Computed values

Formula  Space group  Case  Theory  Remark  Result
H/Al(110) with 2.2 H atoms nm⁻² adsorbed on the originally clean surface  -  reaction H(g) → H(surface), 0.90 nm² surface cell  rev-vdW-DF2//r2SCAN+rVV10  r2SCAN+rVV10 missed its lab check  average reaction energy from zero to this coverage -2.36 eV
clean m-ZrO2(001)  -  etch step *Zr + *OH + HF(g) → *Zr-F + H2O(g) (HF turning OH into H2O; once the site has reacted with 1 HF), 1.07 nm² surface cell  r2SCAN+rVV10  not checked against measurements; a barrierless path may exist; a lower path may exist; the surface is metastable, as it has a lower form  activation barrier relative to the adsorbed state 0.61 eV; TS energy relative to separated reactants -0.32 eV; reverse barrier height referenced to the adsorbed products 0.78 eV
BF3/Mo(111)  -  -  RPBE//rev-vdW-DF2  the same calculation in rev-vdW-DF2 missed its lab check on binding energies  ΔG of adsorption at 200 °C and a pressure of 10 Pa, harmonic adsorbate model 0.65 eV; ΔG of adsorption at 300 °C and a pressure of 10 Pa, harmonic adsorbate model 0.90 eV; ΔG of adsorption at 400 °C and a pressure of 10 Pa, harmonic adsorbate model 1.14 eV
methylated amorphous SiO2 (a model of SiOCH), with 2.8 Si-CH3 and 1.4 OH per nm²  -  diethyl sulfide adsorbed, 1.45 nm² cell  optB88-vdW//r2SCAN+rVV10  not checked against measurements; one patch of a glass that a learned potential made; the slab may have a lower form  molecular adsorption energy (negative if bound) -0.94 eV
elementary step CHCC* + * → CH* + C2* on Al-terminated RuAl(100)  -  -  r2SCAN+rVV10//rev-vdW-DF2  not checked against measurements  reaction energy for separately adsorbed reactants and products 0.76 eV
ion-pair production in the gas phase (e + CHF2O → CHF2⁺ + O⁻ + e)  -  parent molecule: difluoromethoxy radical  r2SCAN-D4//ωB97X-D3(BJ)  not checked against measurements  thermochemical reaction threshold ΔE(0 K) 11.64 eV
low-density amorphous structure of InGaZnO4 at 5.53 grams per cubic centimetre  -  O atom (bonded to 1 In and 2 Ga; 3.79 Å from the defect) at an O vacancy holding two H (charge +2; as one H on metal and a hydroxyl; the missing O was bonded to 1 Ga and 2 Zn; nearest metals Ga at 2.1 Å, Zn at 2.2 Å, Zn at 2.5 Å, Zn at 3.3 Å and Ga at 3.9 Å)  r²SCAN  such values missed their lab check; a learned potential made the glass  ¹⁷O quadrupole coupling constant (C_Q) 6.25 MHz; asymmetry ηQ of the quadrupole coupling tensor 0.32
free-standing 2H-MoSe2 monolayer with Ga at the Se site  -  -  r2SCAN+rVV10  such values missed their lab check  (+/0) thermodynamic transition level above the valence band edge 0.13 eV; (+/0) thermodynamic transition level below the conduction band edge 1.44 eV; Fermi-level position of the +1/0 charge-state transition, with the vacuum level as zero -5.45 eV; (0/-) thermodynamic transition level above the valence band edge 0.90 eV; (0/-) thermodynamic transition level below the conduction band edge 0.67 eV; Fermi-level position of the 0/-1 charge-state transition, with the vacuum level as zero -4.68 eV
amorphous In-Ga-Zn oxide (In:Ga:Zn = 1:1:4)  -  Zn atom (bonded to 4 O; 3.43 Å from the defect) at an O vacancy holding one H (charge +1; as H on metal; the missing O was bonded to 4 Zn; nearest metals Zn at 2.1 Å, Zn at 2.3 Å, Zn at 2.4 Å, Zn at 2.6 Å and Zn at 3.3 Å)  r²SCAN  such values missed their lab check; a learned potential made the glass; includes a lasting rearrangement of the glass; the sign means little, as η is near 1  ⁶⁷Zn NQCC (C_Q) 14.5 MHz; asymmetry ηQ of the quadrupole coupling tensor 0.94
gaseous hydroxytrimethylsilane (SiMe3(OH))  -  O atom (bonded to H and Si), free gas-phase molecule  r2SCAN+rVV10  -  O–H bond length 0.96 Å; O–Si bond length 1.66 Å
C  Fd-3m  interstitial Mg, charge +2, no free-carrier scattering, 1e20 defects/cm³  PBEsol (partly with r2SCAN force constants) + T-matrix and Boltzmann transport  the same calculation in r2SCAN missed its lab check on dopants that give free carriers; from a small supercell, whose images affect the defect strongly  mean phonon scattering rate at 4 THz due solely to defect-induced IFC changes 1.2 ns⁻¹; mean phonon scattering rate at 6 THz due solely to defect-induced IFC changes 6.9 ns⁻¹; mean phonon scattering rate at 8 THz due solely to defect-induced IFC changes 27 ns⁻¹; mean phonon scattering rate at 12 THz due solely to defect-induced IFC changes 160 ns⁻¹; mean phonon scattering rate at 16 THz due solely to defect-induced IFC changes 190 ns⁻¹; mean phonon scattering rate at 24 THz due solely to defect-induced IFC changes 280 ns⁻¹
the aqueous cleavage of the Si-C bond of Si(CH2SiH3)(OH)2-CH2SiH3 (a cluster model of SiC or SiCO) by F⁻  -  3 further explicit waters, etchant at 1 mol/L, associative path  LC-ωPBE-D3(BJ)/SMD//B3LYP-D4  this method missed its lab check  ΔG‡ at 25 °C (maximum rise in G from the reactants or any prior minimum) 162.4 kJ mol⁻¹; log₁₀(k_TST/s⁻¹) per bond (25 °C, [etchant] = 1 M) -15.7